Relaxed structures from a DFT study of a free-standing 0.83 nm thick (101) film of Al3Zr (I4/mmm); D023 structure, 17 atomic layers, both faces Al-terminated and cut 0.49 Å above the next Al layer

They can include metastable forms, forms that only their symmetry keeps from distorting, and reference structures, such as a clean host or a free molecule. Many lattices were held, and may come from another functional.

A film (13 Al and 4 Zr atoms), relaxed in PBEsol:
17
Lattice="3.998 0 0 1.999 8.8363 0 0 0 22.8" pbc="T T F"
Al 3.998 1.599 7.539
Al 1.999 3.639 8.078
Al 3.998 5.586 8.523
Zr 1.999 7.826 8.876
Al 1.999 0.974 9.397
Zr 3.998 2.942 10.052
Al 1.999 5.11 10.411
Al 3.998 7.277 10.817
Al 3.998 0.452 11.4
Al 1.999 2.464 11.983
Al 3.998 4.631 12.389
Zr 1.999 6.798 12.748
Al 3.998 8.767 13.403
Zr 3.998 1.915 13.924
Al 1.999 4.154 14.277
Al 3.998 6.102 14.722
Al 1.999 8.142 15.261

A film (13 Al and 4 Zr atoms), relaxed in r2SCAN:
17
Lattice="3.998 0 0 1.999 8.8363 0 0 0 22.8" pbc="T T F"
Al 3.998 1.616 7.528
Al 1.999 3.655 8.063
Al 3.998 5.562 8.518
Zr 1.999 7.824 8.848
Al 1.999 0.974 9.382
Zr 3.998 2.939 10.052
Al 1.999 5.11 10.398
Al 3.998 7.269 10.803
Al 3.998 0.452 11.4
Al 1.999 2.471 11.997
Al 3.998 4.63 12.402
Zr 1.999 6.801 12.748
Al 3.998 8.766 13.418
Zr 3.998 1.917 13.952
Al 1.999 4.179 14.282
Al 3.998 6.086 14.737
Al 1.999 8.125 15.272
